Computed values

Crystal; Case; Functional; Remark; Result
amorphous InGaZnO₄ generated with a cooling rate of 3 K/ps; "O atom (bonded to 1 In, 1 Ga and 1 Zn; 2.47 Å from the defect) at an O vacancy holding one H (charge -1; as H on metal; the missing O was bonded to 1 In, 1 Ga and 2 Zn; nearest metals Ga at 1.7 Å, Zn at 1.9 Å, In at 2.4 Å, Zn at 2.5 Å and Ga at 3.5 Å)"; LAK on r²SCAN geometries; "such values missed their lab check; a learned potential made the glass; it may ionize in a larger cell; metals trap two of the electrons, and in HSE06 such forms are almost never as stable as charge +1"; ¹⁷O NMR quadrupolar coupling parameter C_Q 5.23 MHz
amorphous SiO₂ surface bearing 4.1 OH groups per nm²; "reaction Mo(CO)6 → Mo(CO)5* + CO at a full inhibitor layer of (dimethylamino)trimethylsilane (bound by SiMe3(NMe2) + H* → SiC3H9* + C2H7N; 2.8 per nm²), less one molecule per cell,, at a gas pressure of 10 Pa, in a 1.45 nm² simulation cell"; transition-state theory on HSE06-D3(BJ)//r²SCAN+rVV10; "not checked against measurements; one patch of a glass that a learned potential made; the slab has a lower form; with estimated vibrations"; "Arrhenius activation energy Ea with the adsorbed state as initial state, T = 250 °C 1.42 eV; base-10 logarithm of the unimolecular rate constant from the adsorbed state in s⁻¹ at 250 °C -0.9; log10(k_rev/s⁻¹) at 250 °C 9.7; Arrhenius-form activation energy for release of the gaseous product from the surface at 250 °C 0.10 eV; base-10 logarithm of the product desorption rate constant in s⁻¹ at 250 °C 12.6; log10 of the probability of reaction per gas-surface collision at 250 °C -11.8"
RuO4 adsorbed on Ru(0001), with a quarter layer of O in hcp hollows (2×2); coverage 0.99 per nm², reacted: split into RuO2 (on Ru) and 2 × O (on Ru), 2 Ru-O bonds opened; r²SCAN+rVV10; "not checked against measurements; other products may be lower"; adsorption energy with surface reaction, referenced to the gas-phase molecule (exothermic negative) -4.76 eV